Simulation summary

## Pb2SnTiO6 in Fm-3m, -1.5% biaxial strain in the (001) plane
GGA-PBE results
electron band mass: 0.27 m_e

## RbAlSiO4 in P63, #173
GGA-PBEsol results
electron band mass: 0.46 m_e

## GaAlBN3 in P3m1, #156
GGA-PBE results
electron band mass: 0.41 m_e

## BaSnF6 in R-3, #148
revPBE results
electron band mass: 0.81 m_e

## TlGeI3 in Cmcm, #63
r²SCAN results
remark: doubtful
electron band mass: 0.32 m_e

## ordered MoS1.5Se0.5 in P3m1, #156, uniaxial strain ε = +1.2% along [1-100]
LDA results
remark: doubtful
electron band mass: 0.58 m_e

## Mg2CdCaSe4 in Cm, #8, (001)-plane biaxial strain: +3%
GGA-PBEsol results
electron band mass: 0.18 m_e

## KNaNiF4 in Fmm2, #42, at 7.5 gigapascals
GGA-PBE results
electron band mass: 8.84 m_e

## NaLaHf2O6 in I-42m, #121
GGA-PBEsol results
remark: doubtful
electron band mass: 1.19 m_e

## GeBi4Te7 in P-3m1, +4.5% shear strain between [11-20] and [1-100]
rev-vdW-DF2 results
remark: doubtful: the gap is so narrow that the bands may be inverted
electron band mass: 0.11 m_e
measured: GeBi4Te7 (P-3m1): electron mass = 0.27 m_e (298 K, conductivity mass, strongly degenerate n-type, plasma-edge reflectivity)

## Ruddlesden–Popper Ba3Sn2O7
r²SCAN results
electron band mass: 0.37 m_e

## MgB2Br8 in P-3m1, #164
PBE+D3(BJ) results
electron band mass: 0.57 m_e

## Y3InGaN5 in R3m, #160
LDA results
electron band mass: 0.42 m_e

## ordered Rb0.5K0.5Au3S2 in Cm, #8, [001] axis strained by -2.25%, remaining dimensions unchanged
GGA-PBE results
electron band mass: 0.37 m_e

## K2CuSb in Cmcm, #63, (001)-plane biaxial strain: +2%
TASK results
electron band mass: 0.47 m_e

## SnZn3O4 in C2/m, #12
GGA-PBEsol results
electron band mass: 0.51 m_e

## MgBi2HfO6 in R3, #146
AM05 results
electron band mass: 0.70 m_e

## K5AgS3 in P-62m, #189
GGA-PBE results
electron band mass: 0.32 m_e

## ordered AlSb0.75As0.25 in P-43m, #215
GGA-PBE results
electron band mass: 0.17 m_e

## InScO3 in C2/m, #12
GGA-PBE results
electron band mass: 0.41 m_e

## LuCdAlC2 in P-4m2, #115
GGA-PBE results
electron band mass: 0.21 m_e

## Mg3Zn2CdSe6 in P31m
GGA-PBEsol results
electron band mass: 0.12 m_e

## ordered Sn0.2Si0.8C in R3m, #160, shear strain of +2.25% between the [1-100] and [0001] directions
GGA-PBE results
electron band mass: 0.39 m_e

## ordered Hf0.5Ti0.5O2 in C2/m, #12, (001)-plane biaxial strain: +3%
r²SCAN results
electron band mass: 2.66 m_e

## Ga2AlAs3 in Imm2, #44, (001)-plane biaxial strain: +3%
GLLB-SC results
electron band mass: 0.06 m_e

## BaSrHfPbO6 in Pmm2, on the lattice of BaSrHfTiO6
vdW-DF2 results
electron band mass: 0.32 m_e

## In4Se3S in P3m1
LDA results
electron band mass: 0.07 m_e

## In2AlP2As in Imm2, #44, [010] axis strained by -3%, remaining dimensions unchanged
GLLB-SC results
electron band mass: 0.12 m_e

## AlTaO4 in P-4m2, #115
LDA (VWN) results
remark: doubtful
electron band mass: 0.79 m_e

## Ca2PbO4 in Pbam
r²SCAN results
electron band mass: 0.39 m_e

## ZnPb2O3 in P4/nmm, #129
vdW-DF2 results
electron band mass: 0.43 m_e

## YSc4GaN6 in Cm, #8, (100)-plane biaxial strain: +0.5%
GGA-PBEsol results
electron band mass: 0.23 m_e